DFT results

Q: What does RPBE//r2SCAN+rVV10 give for an α-cristobalite SiO2(101) surface carrying 4.9 fluorine atoms per nm² on which 1.2 oxygen atoms per nm² have then been exchanged for 2 F apiece (A = 1.63 nm² per surface cell)?
A: The shift of the vacuum level from the unmodified surface, relative to the potential deep in the slab is 0.06 eV.

Q: What does r2SCAN+rVV10 give for wurtzite GaN containing 8.33 at.% boron relative to total cations ((0001) epitaxial film, +3% biaxial strain, alloy modeled by one Ga44B4N48 SQS) (remark: not checked against measurements)?
A: The cell length a is 3.219 Å and the unit-cell edge c is 5.019 Å.

Task: estimate the r2SCAN+rVV10 result for F-covered Mo(100) at a coverage of 1.3 F atoms/nm², starting from the clean surface (A = 0.79 nm² per surface cell) (remark: a rebuilt layer, which a real surface needn't reach; r2SCAN+rVV10's magnetism here may be an artefact).
Answer: mean Bader charge of added F bonded to 2 Mo -0.74 e and r(F-Mo), average bond length for added F atoms bonded to 2 Mo 2.131 Å

Q: What does r2SCAN on r2SCAN+rVV10 geometries give for an Al atom (bonded to H and 2 C, and to O of the surface) of intact adsorbed AlHMe2 on a-Al2O3 (7.2 OH/nm²) (coverage = 0.90/nm2) (remark: one small patch, and a learned potential made the glass; the surface is metastable, as it has a lower form; a bond of the surface opens)?
A: The ground-state Bader charge of Al is 2.31 e, the QTAIM charge of Al in the presence of the core hole, including the hole's charge is 2.39 e and the adsorbate Bader electron gain in the core-hole state (overstates charge transfer) is 0.18.

Q: What does HISS give for N on O's site in amorphous In-Ga-Zn oxide (In:Ga:Zn = 1:4:1) (Fermi level at the conduction band minimum, against ½N2 and ½O2) (remark: a learned potential made the glass; not checked against measurements, and a related check on crystals missed; a single hole may be bound too weakly)?
A: The formation energy spread (1σ) over sites at charge 0 is 0.26 eV.

Task: estimate the HSE06-D3(BJ)//r2SCAN+rVV10 result for the etch step (*N)2(*NH)Ti(NH2) + HCl(g) → (*N)2(*NH)TiCl + NH3(g) (HCl replacing NH2; Ti in place of the reacting Si atom) on β-Si3N4(0001) (NH2: 6.0 nm⁻², NH: 6.0 nm⁻²) (1.50 nm² slab model).
Answer: calculated thin-slab energy gap before the reaction step, taking surface states into account 4.12 eV, position of the slab's highest filled level prior to reaction, with the vacuum level set to zero -4.87 eV, slab conduction band minimum (CBM) including surface states, relative to vacuum, before reaction -0.75 eV, calculated electronic band gap of the thin slab model at the end of the step, including surface states, with any evolved gas removed 3.92 eV, vacuum-referenced energy of the slab's highest occupied state after reaction and desorption of any volatile product -5.30 eV and E_LUMO − E_vac of the slab (after the step, any gaseous product desorbed) -1.38 eV

Task: estimate the LDA on r2SCAN geometries result for the CTB on (10-12) in Sc (space group P6_3/mmc) (remark: not checked against measurements).
Answer: fault energy per unit area 169 mJ/m²

Q: What does PBEsol on rescaled r2SCAN geometries give for a substrate-free layer, 0.63 nm thick, parallel to the (100) plane of W (space group Im-3m) (4-atomic-layer-thick film) (remark: functionals differ widely on its moments)?
A: The DOS at E_F is 1.28 states/(eV atom).